Calculated properties

When a boron-on-copper substitution in T′-lanthanum copper oxide (1 out of 5) is calculated with r2SCAN+D3(BJ)-ATM, the ΔE_sub is -3.9 eV. We ran rMS-RPBEl on Ga substituting for Ge (5-fold site) in CaZn4Ge3 (space group P4/mmm) (1 in 12) (remark: doubtful: it includes the strain energy of another functional's geometry) and found that its ΔE_sub is -0.2 eV. We ran SevenNet-l3i5 (machine-learned potential) on a fluorine-on-oxygen substitution (next to 2 Hf and 1 Nb) in HfNbO₄ (space group P4̄2₁m) (1 out of 16) and found that its ΔE_sub is 0.3 eV. When a phosphorus-on-boron substitution (site 1 of 2) in Ta₂CrB₆ (space group P6/mmm) (1 out of 24) is calculated with HSE06 hybrid DFT, the ΔE_sub is 4.8 eV. We ran vdW-DF2 on Nb substituting for Ta in Ta2PdSe6 (space group C2/m) (1 in 6) (remark: doubtful: it includes the strain energy of another functional's geometry) and found that its ΔE_sub is -0.2 eV. When a tantalum-on-magnesium substitution in magnesium metasilicate perovskite (1 out of 8) is calculated with DFT (PBEsol), the ΔE_sub is 8.1 eV. We ran r2SCAN meta-GGA on Ti substituting for Nb in Hf2NbSb (space group P4/mmm) (1 in 8) and found that its ΔE_sub is 0.1 eV. When Ti substituting for Mo (site 1 of 3) in Mo3VS3Se5 (space group P3m1) (1 in 9) is calculated with r2SCAN meta-GGA (remark: doubtful: it includes the strain energy of another functional's geometry), the ΔE_sub is -0.5 eV.